r²SCAN+rVV10 gives rhombohedral Bi₃Se₄ (0001) covered by cubic SrTl (111) a work of separation of 1.84 J/m², a shortest distance across of 2.77 Å and a contact potential of -2.19 eV.
r2SCAN meta-GGA gives rhombohedral Au₄Sc₂YZn in R-3m a bulk over shear modulus of 5.59, a transverse sound speed of 1.24 km/s, a mean sound speed of 1.40 km/s and a Debye temperature of 155 K.
r2SCAN meta-GGA predicts that rhombohedral BaMg₉Y₂ in R-3m has a field gradient Vzz (Y) of 1.41 ×10²¹ V/m² and a field gradient's asymmetry (Y) of 0.00.
r²SCAN+rVV10 gives monoclinic Ag₂Br₈CaNp in P2/m a nearest neighbours (Ag–Br) of 2.74 Å, a nearest neighbours (Np–Br) of 2.76 Å and a nearest neighbours (Ca–Br) of 2.79 Å.